{"formula": "tetragonal Co2NiGa3 intermetallic", "sg": "P4/mmm", "case": "(110) surface, slab thickness = 5.9 Å", "xc": "HSE06", "density of states within about 0.2 eV of the Fermi level [states/eV per atom]": 0.342}
{"formula": "monoclinic InAuAs2 (indium gold arsenide)", "sg": "C2/m", "case": "(010) surface, slab thickness = 5.5 Å", "xc": "rMS-RPBEl", "remark": "doubtful", "density of states within about 0.2 eV of the Fermi level [states/eV per atom]": 0.315}
{"formula": "tetragonal HfZrTa2Si2 (hafnium zirconium tantalum silicide)", "sg": "I4mm", "case": "(100) surface, slab thickness = 7.6 Å", "xc": "HSE06", "density of states within about 0.2 eV of the Fermi level [states/eV per atom]": 0.669}
{"formula": "MgPtIn intermetallic", "case": "(110) film, ~11 Å thick, outermost In replaced by Ga", "xc": "r2SCAN", "density of states within about 0.2 eV of the Fermi level [states/eV per atom]": 0.462}